{"compound": "ordered Mg0.5Zn0.5Se", "space_group": "#160", "method": "PBEsol", "elastic constant C13 [GPa]": 35.64, "elastic constant C33 [GPa]": 96.35, "elastic constant C44 [GPa]": 15.99}
{"compound": "MoCrAl", "space_group": "#107", "method": "PBEsol", "elastic constant C13 [GPa]": 141.0, "elastic constant C33 [GPa]": 282.3, "elastic constant C44 [GPa]": 90.34, "Poisson's ratio (Hill average)": 0.291, "longitudinal speed of sound in a polycrystal [km/s]": 6.797, "transverse speed of sound in a polycrystal [km/s]": 3.687}